According to HSE06, LuRuSn [P4/nmm] (constrained to the LaRuSn lattice) has a calculated band gap of 0.00 eV.
At the optPBE-vdW level, CaAl2C2 [P-3m1] (at 8 GPa) shows a calculated band gap of 0.91 eV.
According to TM, Be2Sn2BiSb3 [C2] (remark: doubtful: the gap is so narrow that the bands may be crossed or inverted) has a calculated band gap of 0.05 eV.
According to HSE06, ordered Sc0.5Ga0.5N [P4/nmm] has a calculated band gap of 1.48 eV.
According to r²SCAN+D3(BJ)-ATM, B4V3 [Immm] has a calculated band gap of 0.00 eV.
In the lab, InSe (R3m) shows a band gap of 1.32 eV (rhombohedral, indirect). At the LDA level, γ-indium monoselenide shows a calculated band gap of 0.18 eV.
According to r2SCAN, AcAgOTe [P4/nmm] has a calculated band gap of 1.82 eV.
According to HSE06, HgCd4Se2Te3 [R3m] has a calculated band gap of 0.73 eV.
At the GW (G0W0 from PBE) level, AsGa3P2 [P3m1] (-1.5% biaxial strain parallel to (0001)) shows a calculated band gap of 1.69 eV.
According to HSE06, AgScSnZn [Pmmm] has a calculated band gap of 0.00 eV.
At the HSEsol level, ordered Sn2.5Ge0.5Si2C [Cm] (+2% biaxial strain parallel to (001)) shows a calculated band gap of 0.00 eV.
At the PBEsol level, SrHfN2 [P4/nmm] shows a calculated band gap of 1.41 eV.